Computed values

compound	space group	system	theory	remark	result
Cl2 adsorbed on bare Ru(0001)	-	coverage 0.99 per nm², reacted: split into 2 × Cl (on Ru), 1 Cl-Cl bond opened	rev-vdW-DF2	-	length of the shortest adsorbate-to-surface Cl-Ru bond 2.47 Å
gas-phase oxidative addition of Si₂H₆ to Pt(PF₃)₃ to form Pt(SiH₃)₂(PF₃)₃	-	-	PBE0-D3(BJ)//ωB97X-D3(BJ)	the same calculation in ωB97M-V missed its lab check on transition metals' reaction enthalpies; the path may end in a higher isomer of the product	298 K reaction enthalpy -96.1 kJ/mol
Co/Si-terminated CoSi(100) with adsorbed CH₂CCC	-	-	r2SCAN+rVV10//rev-vdW-DF2	the same calculation in rev-vdW-DF2 missed its lab check; the slab's lower magnetic state isn't used	E_form using CH₄ gas and H₂ gas as references 6.17 eV
titanium trialuminide (TiAl₃)	I4/mmm	W in solid solution, rich limits from the elemental reference phases or the onset of spontaneous vacancy formation, neglecting secondary compound phases	r²SCAN	this method missed its lab check; this route is in doubt	activation energy for Al-vacancy-mediated diffusion at equilibrium under Ti-rich conditions, referenced to the most stable site 2.98 eV; Al-rich equilibrium activation enthalpy of diffusion via V_Al, with its most stable site as the zero of energy 5.84 eV
monoclinic gallium oxide	-	point defect B(Ga), boron relaxed away from the tetrahedral gallium site, charge-neutral, mean over crystal directions	PBEsol (partly with r2SCAN force constants) + T-matrix and Boltzmann transport	the same calculation in r2SCAN missed its lab check	lattice contribution to the thermal conductivity at 300 K with 1 × 10¹⁷ defects per cm³ 17.0 W m-1 K-1; kL (300 K, defect conc. 1e18 cm⁻³) 16.9 W m-1 K-1; 300 K lattice thermal conductivity at a defect density of 1E19 cm-3 16.6 W m-1 K-1; κL at 300 K with 1 × 10²⁰ defects/cm³ 14.4 W m-1 K-1; lattice thermal conductivity at 300 K for a defect concentration of 1 × 10²¹ cm⁻³ 8.37 W m-1 K-1
amorphous SiO2 with 4.1 OH per nm²	-	reaction O-H* + HfI4 → O-HfI3* + HI at a full inhibitor layer of (dimethylamino)trimethylsilane (bound by SiMe3(NMe2) + H* → SiC3H9* + C2H7N; 2.8 per nm²), 1.45 nm² cell, gas at 10 Pa	transition-state theory on HSE06-D3(BJ)//r2SCAN+rVV10	not checked against measurements; an unconfirmed saddle; one patch of a glass that a learned potential made; the slab has a lower form; with estimated vibrations	Ea(from adsorbed state, 250 °C) in the Arrhenius rate law 1.73 eV; log10 k_fwd (k_fwd in s⁻¹, adsorbed reactant) at 250 °C -3.7; lg(k_rev/s⁻¹), T = 250 °C 9.4; log10 of the reaction probability per surface collision at 250 °C -16.1
Ni adatom on a free-standing 1T-SnS₂ monolayer with a nearest-neighbour S divacancy across the layer, one vacancy in the top and one in the bottom face	-	-	RPBE on r2SCAN+rVV10 geometries	the same calculation in r2SCAN+rVV10 missed its lab check	depth of the deepest binding site below the free-atom energy (positive if bound) 4.09 eV; ΔETS for atom permeation, referenced to the gas-phase atom -2.61 eV; most favorable site energy, adatom on the perfect sheet as reference -0.29 eV; energy relative to an adatom on the pristine sheet at the transition state for passing through 1.19 eV
intermediate 2 of the aqueous Si(NHSiH₃)₂F-NHSiH₃ + H₂F₃⁻ reaction (silicon nitride cluster model, Si–N cleavage)	-	3 further explicit waters, etchant at 1 mol/L, associative path; at this point: adduct	B3LYP-D4/C-PCM	-	length of the Si–N bond to the leaving group 1.735 Å
4H-silicon carbide	P6₃mc	Cl(C)-N(C) pair, 4H polytype, charge 0, on the C site with 4 Si at 1.88 to 1.90 Å, atom: Si with 1 N at 1.78 Å, 2 C at 1.88 Å and 1 Si at 2.33 Å, 1.8 Å from the defect	PBEsol ΔSCF on r2SCAN geometries	such values missed their lab check; the frozen core may make Si's shifts 10 to 20% too large	ΔEB(Si 2p) relative to the same site in the perfect lattice -0.10 eV; Si 2p BE shift referenced to the mean over Si sites in the pristine host -0.12 eV
Ni(CH₂CHCH₂)* ⟶ Ni* + CH₂CHCH₂* dissociation on the mixed Al/Ni-terminated (110) facet of NiAl	-	-	rev-vdW-DF2	this method missed its lab check	transition-state energy relative to the adsorbed reactant 1.26 eV
Cl⁻ + TaCl₃I⁺ ion-pair channel of gas-phase TaCl₄I under electron impact	-	-	r2SCAN-D4//ωB97X-D3(BJ)	not checked against measurements	reaction threshold energy from thermochemistry at 0 K 7.02 eV
the reaction AlH2(iPr-amd)* → AlH2* + iPr-amd* on Al/Co-terminated CoAl(110)	-	iPr-amd: N,N'-diisopropylacetamidinate	RPBE//rev-vdW-DF2	this method puts whole depositions too far uphill	reaction energy with each species adsorbed separately 2.19 eV
initially bare Al(100), after adsorbing 18.9 H per nm²	-	reaction H(g) → H(surface), 1.27 nm² cell	RPBE//r2SCAN+rVV10	r2SCAN+rVV10 missed its lab check	mean differential reaction energy over the range from zero to this coverage -2.13 eV
the aqueous cleavage of the Si-N bond of Si(NHSiH3)3-NH2 (a cluster model of silicon nitride) by water (helped by NH4⁺)	-	3 further explicit waters, etchant at 1 mol/L, associative path	ωB97M-V/SMD//B3LYP-D4	this method missed its lab check; the vibrations don't confirm a saddle	electronic energy of TS1 (Si–O bond formation and H transfer) relative to the separated reactants -14.4 kJ/mol
vacancy-compensated Eu-doped Hf₀.₅Zr₀.₅O₂ (monoclinic, P21/c) with 6.25% Eu on cation sites and 1.56% vacancies on O sites	-	zero pressure, one Hf₁₅Zr₁₅Eu₂O₆₃ SQS	PBEsol	not checked against measurements	mean high-frequency relative permittivity 5.06
non-crystalline In-Zn oxide of metal composition In:Zn = 1:3	-	O atom (neighbours Zn at 1.95 Å (which has 4 O), Zn at 1.99 Å (5 O), Zn at 2.05 Å (4 O), In at 2.31 Å (5 O); H at 2.22 Å; 2.22 Å from the defect) at interstitial H (charge 0; as H on metal; nearest metals Zn at 1.8 Å, Zn at 2.0 Å, In at 2.3 Å, In at 3.0 Å and Zn at 3.1 Å)	LAK on r2SCAN geometries	a learned potential made the glass; the structure isn't a minimum in HSE06; this form is never the stable one in HSE06	¹⁷O isotropic hyperfine coupling constant -50.0 MHz; ¹⁷O hyperfine coupling Axx (smallest-magnitude principal value) -23.0 MHz; intermediate-magnitude principal component of the oxygen-17 hyperfine interaction -24.0 MHz; ¹⁷O hyperfine principal value (largest in magnitude) -103 MHz